Calculated properties

ωB97M-V/C-PCM//B3LYP-D4 predicts that the aqueous cleavage of the Ta-O bond of TaO(OH)2-OTaO(OH)2 (a cluster model of Ta2O5) by acetic acid (3 further explicit waters, etchant at 1 mol/L, a path on which the metal first binds the new group) (remark: this method missed its lab check; in ωB97M-V/SMD it lies below a neighboring minimum, so is no barrier from that side; includes the metal's uptake of water; the metal may hold too few waters; forms with a further bridge, which can be much lower, were left out) has a G(TS3, H transfer) − G(isolated reactants) at 25 °C of -102.7 kJ mol⁻¹. PBEsol on rescaled r²SCAN geometries gives cleavage along a (100) plane doped with Mo at Cu sites in Cu in Fm3̄m, no. 225 (Mo areal density 3.92 nm⁻², i.e. 1 per 4 in-plane primitive cells, uncharged cell, interlayer spacing 1.79 Å at the cut) (remark: not checked against measurements; may be of another magnetic state) a change in unrelaxed cleavage energy per Mo atom with respect to the pristine crystal of 0.69 eV, a peak cohesive stress in unrelaxed cleavage, approximated by the stress at r2SCAN's peak-stress opening of 27.2 GPa and a relative shift of the maximum traction from the pure-crystal value, estimated at the opening of maximum traction in r2SCAN of 9.0 %. HSE06-D3//r²SCAN+rVV10 gives GaEt3 adsorbed on hydroxylated monoclinic HfO2(001), with 7.6 bridging OH per nm² (adsorbed without dissociation, 0.95/nm²) (remark: not checked against measurements) an Ead (negative values indicate attraction to the surface) of -1.50 eV. DD-r²SCAN gives interstitial C in 3C-SiC in F-43m (net spin 1 μB at charge +1 and 2 μB at charge 0) (remark: a lower electronic state was found; the spin is unsure; such barriers missed their lab check, and real ones can be far lower) a Marcus barrier for electron capture in charge state +1 of 0.04 eV and an activation barrier for capture of a hole at charge 0, Marcus model of 0.67 eV. ωB97M-V//ωB97X-D3(BJ) gives the gas-phase dissociation Mg(NHMe)(NEtMe)⁻ → Mg(NEtMe) + NHMe⁻ (remark: not checked against measurements) a 0 K dissociation energy of 3.03 eV. rev-vdW-DF2 gives the band of the bend of SiH bonded to three Si (2 modes per cell) at the reacting site after the step SiH2Cl2(g) → SiH2Cl* + Cl* (at two neighbouring top atoms (bare Si and bare Si)) on Si(111) covered with hydrogen except at the reacting site (lateral cell size 1.2 nm²) (remark: the product may have lower forms) an intensity-weighted ⟨ν̃_harm⟩ of 602 cm-1. HSE06 on r²SCAN geometries gives an In atom (bonded to 6 O; 3.77 Å from the defect) at interstitial H (charge +1; as a hydroxyl; nearest metals Ga at 2.4 Å, In at 2.6 Å, Ga at 2.7 Å, Ga at 2.7 Å and In at 3.2 Å) in amorphous In-Ga-Zn-O (In:Ga:Zn = 3:2:1) (remark: such values missed their lab check, which had only other elements; a learned potential made the glass) a ¹¹⁵In NQCC (C_Q) of -276 MHz. ωB97M-V//r²SCAN+rVV10 gives the reaction Ga(PEt3)* + 3 F* → Ga vacancy + GaF3(PEt3)(g) at a top Ga atom (originally bonded to 5 F) on GaF3(01-12) at its fivefold site (2.01 nm² cell) (remark: not checked against measurements; a state may be metastable) an energy cost of releasing the etch product from the surface into the gas phase of 5.18 eV. PBEsol at r²SCAN's lattice gives V_B-Hᵢ in cubic AsB (charge state 0, C_3v symmetry) a H-As bond distance at the defect in the 64-site cell with one k-point of 1.540 Å. CCSD(T) with a fixed core hole on r²SCAN+rVV10 geometries predicts that an N atom (bonded to O and F) of gaseous nitrosyl fluoride (FNO) (isolated-molecule calculation) (remark: less sure, as its T1 diagnostic is high) has a N 1s CLS relative to N coordinated to 3 H in an isolated NH₃ molecule of 7.66 eV. PBEsol gives random substitution of silicon by zinc in NiSi in Pnma, no. 62 (6% of Si sites, equivalent to 3.1 per 100 total lattice sites) a typical Zn–Zn nearest-neighbor distance of 4.55 Å, a typical separation of Zn from its nearest Si neighbour of 2.61 Å, a typical separation of Zn from its nearest Ni neighbour of 2.38 Å, a typical Si–Si nearest-neighbor distance of 2.63 Å, a typical separation of Si from its nearest Ni neighbour of 2.27 Å and a typical Ni–Ni nearest-neighbor distance of 2.64 Å. r2SCAN gives Hf diffusion along the Σ11 (113)[11̄0] symmetric tilt grain boundary in fcc Ir (remark: this method missed its lab check) an energy barrier for migration along [11̄0] of the pair formed by Hf on an Ir site and an Ir vacancy of 2.11 eV and an energy barrier for migration along [332̄] of the pair formed by Hf on an Ir site and an Ir vacancy of 3.03 eV. binary-encounter-Bethe (BEB) theory on Hartree-Fock orbitals with an ωB97M-V threshold gives gaseous CoCp(NMe3) (name: (cyclopentadienyl)(trimethylamine)cobalt) (remark: not checked against measurements) a rate coefficient for ionization by electron impact (Maxwell–Boltzmann distribution, k_BT_e = 2 eV) of 1.7e-15 m³/s, a rate coefficient for ionization by electron impact (Maxwell–Boltzmann distribution, k_BT_e = 3 eV) of 8.1e-15 m³/s, a rate coefficient for ionization by electron impact (Maxwell–Boltzmann distribution, k_BT_e = 5 eV) of 3.8e-14 m³/s and a rate coefficient for ionization by electron impact (Maxwell–Boltzmann distribution, k_BT_e = 10 eV) of 1.7e-13 m³/s. RPBE on r²SCAN geometries predicts that substitutional Sb on the Ru site in amorphous Ru₈₀P₂₀ (averaged over the different sites) (remark: not checked against measurements; a learned potential made the glass; sites were chosen for an easy hop of the host's atom) has an impurity–vacancy binding energy with a neighboring V_Ru (positive values mean attraction) of 0.58 eV. r²SCAN+rVV10 gives a shorted capacitor of tetragonal (P4mm) BaTiO3 (001) between Ru(0001) electrodes (11 cation planes thick, ending in BaO, hcp Ru strained to fit the film, single domain, at the interface that the polarization points toward) (remark: not checked against measurements; an interface reacted) an interplanar distance from the film's interfacial cation layer to the nearest electrode plane of 3.43 Å, a corrugation of the electrode plane nearest the film of 0.04 Å, a Bader charge per unit area of the electrode half nearer the interface of -1.51 e/nm², an average net Bader charge of the outermost O in the film of -1.24 e and a largest outward offset of the film's O from its terminal cation layer of -0.16 Å. HSE06 at r²SCAN's lattice predicts that Sn_Ge-Fᵢ in zincblende Si₀.₅Ge₀.₅ (ordered alloy, q = +1, point group C1, close to Cs) (remark: the defect has a further local mode, which wasn't calculated) has a F-Si bond distance at the defect in the 64-site cell with one k-point of 1.671 Å. HSE06 (relaxed in HSE06) gives one Cl atom replacing one O atom in amorphous In-Ga-Zn oxide (In:Ga:Zn atomic ratio 1:1:2) (site-averaged, EF at the CBM, relative to ½Cl₂ and ½O₂) (remark: a learned potential made the glass; not checked against measurements) a formation energy in charge state +1 of 1.50 eV. PBEsol at r²SCAN's lattice gives B_Si-Y_Hf in HfO₄Si in I4₁/amd, no. 141 (q = 0, point group Cs) an average distance between the defect B atom and 2 neighboring O atoms of 1.384 Å. r²SCAN+rVV10 predicts that the band of the bend of NH bonded to three Ga (the higher in wavenumber of 2 such; one mode per cell) at the reacting site before the step N-H* + HfCl4 → N-HfCl3* + HCl on GaN(10-10), with one NH2 on each top Ga and one H on each top N (1.0 nm² cell) (remark: not checked against measurements) has an infrared intensity I⊥ (per cell, field perpendicular to the surface plane) of 0.0 km/mol. HSE06 on r²SCAN+rVV10 geometries predicts that polar orthorhombic (Pca21) ZrO2 with Y on 6.25% of the cation sites and H on 3.12% of the anion sites (stress-free, one quasi-random Zr30Y2O62H2 cell, uniform polarization reversal through the tetragonal structure) (remark: not checked against measurements) has a polarization switching barrier of 39.9 meV per formula unit. harmonic transition-state theory on rev-vdW-DF2 predicts that the reaction Cu(hfac)(cod)* → Cu(CF3C(O)CC(CF3)O)(cod)* + H* on Al-terminated θ-CuAl2(001) precovered with 3.8 C2H5 per nm² (1.83 nm² cell, cod: 1,5-cyclooctadiene, hfac: hexafluoroacetylacetonate) (remark: this method missed its lab check on clean surfaces' barriers; the layer rearranges into a higher form than its reference, and a lower one may exist; an adsorbed state may be short-lived; it may split as it lands; the surface itself rearranges; may be too fast, as any rise to the separated fragments isn't counted) has a log10 of the forward rate constant in s⁻¹ at 200 °C of -9.9, a log10 of the forward rate constant in s⁻¹ at 300 °C of -5.9 and a log10 of the forward rate constant in s⁻¹ at 400 °C of -3.0. r2SCAN gives Co diffusion along the (10-13)[1-210] symmetric tilt grain boundary in hcp Ru (remark: this method missed its lab check) an energy of substitutional Co relative to the lowest-energy Co configuration there of 0.00 eV, a relative energy of the substitutional Co–vacancy pair on Ru sites, referenced to the most stable Co state there of 1.96 eV and a Co interstitial(cy) energy relative to the Co ground-state configuration there of 2.43 eV. r²SCAN+rVV10 predicts that a gain peak (mostly the antisymmetric deformation of CH3 bonded to N; the higher in wavenumber of 2 such) in the infrared difference spectrum (after less before, reacting groups only, field normal to the surface, 20 cm-1 line width) of the step Hf(NMe2)4 → Hf(NMe2)3* + NMe2* on adsorbate-free Ge(100) with tilted dimers in a p(2×2) arrangement (lateral cell size 1.3 nm²) (remark: not checked against measurements; the product may have lower forms) has an increase in IIR per cell, reported as one line of the same peak amplitude of 6.8 km/mol. ωB97M-V/SMD//B3LYP-D4 with no outer waters and a literature proton hydration energy predicts that the conversion of aqueous [Ce(C₂H₆O₇P₂)(H₂O)₇]²⁺ to [Ce(C₂H₆O₇P₂)(OH)(H₂O)₅]⁺ and H⁺ accompanied by loss of one H₂O (ligand, in any protonation state: 1-hydroxyethane-1,1-diphosphonate) (remark: this method missed its lab check; the method's mean absolute error on like measurements is 4.1 log units) has a −log Ka at 25 °C of -4.5 and a standard molar Gibbs energy of reaction at 25 °C of -26.0 kJ mol⁻¹.